formula & functional & remark & result \\
\hline
isolated C adatom on single-layer WSe$_{2}$ & DFT-PBEsol & the same calculation in r2SCAN+rVV10 missed its lab check on barriers; the adatom is metastable, as it's lower once it enters or rearranges the surface; it may sink or react before it hops & hopping diffusion barrier E$_{hop}$ along the lowest-barrier direction 2.541 eV \\
single adsorbed Cu atom on Cu(111) with S coadsorbed at 0.25 ML & DFT-PBEsol & not checked against measurements; the added element's arrangement is assumed & hopping diffusion barrier E$_{hop}$ along the lowest-barrier direction 0.525 eV \\
single Cu adatom on one layer of pseudomorphic Al on Ru(0001) & DFT-PBEsol & not checked against measurements; the added element's arrangement is assumed & hopping diffusion barrier E$_{hop}$ along the lowest-barrier direction 0.074 eV \\
single Cu adatom on Co(0001) with Ta in a quarter of its top layer & r2SCAN+rVV10 & not checked against measurements; the added element's arrangement is assumed & hopping diffusion barrier E$_{hop}$ along the lowest-barrier direction 0.491 eV \\
Al adatom (single) on Al(111), top layer Al_3Ta in composition & RPBE & not checked against measurements; the added element's arrangement is assumed & hopping diffusion barrier E$_{hop}$ along the lowest-barrier direction 0.301 eV; surface exchange barrier 0.386 eV \\
isolated H adatom on single-layer MoS$_{2}$ & r2SCAN+rVV10 & this method missed its lab check on barriers; a lower route may have been missed & hopping diffusion barrier E$_{hop}$ along the lowest-barrier direction 0.400 eV \\
adsorbed Rh monomer on clean W$_{2}$N(001) in the tetragonal β-Mo$_{2}$N-type phase & rev-vdW-DF2 & the same calculation in r2SCAN+rVV10 missed its lab check on barriers; the surface is metastable, as it has a lower form & hopping diffusion barrier E$_{hop}$ along the lowest-barrier direction 1.193 eV; hopping diffusion barrier E$_{hop}$ along the next-easiest direction after the easiest 1.256 eV \\
a single Ir adatom on Ta(110) under 1.5% of biaxial tension & r2SCAN+rVV10 & not checked against measurements & hopping diffusion barrier E$_{hop}$ along the lowest-barrier direction 0.816 eV \\
single Cu adatom on one layer of pseudomorphic Ag on W(110) & r2SCAN+rVV10 & not checked against measurements; the clean slab's structure differs between functionals; the added element's arrangement is assumed & hopping diffusion barrier E$_{hop}$ along the lowest-barrier direction 0.299 eV; surface exchange barrier 0.829 eV \\
single Cu adatom on a pseudomorphic Cu overlayer one atomic layer thick on Rh(111) & r2SCAN+rVV10 & not checked against measurements; the slab's magnetism may be an artefact; the added element's arrangement is assumed & hopping diffusion barrier E$_{hop}$ along the lowest-barrier direction 0.080 eV \\
single bismuth atom on the (111) face of nickel & r2SCAN+rVV10 & this method missed its lab check on barriers & hopping diffusion barrier E$_{hop}$ along the lowest-barrier direction 0.076 eV \\
a single Rh adatom on Ti(0001) & RPBE & the same calculation in r2SCAN+rVV10 missed its lab check on barriers & hopping diffusion barrier E$_{hop}$ along the lowest-barrier direction 0.264 eV \\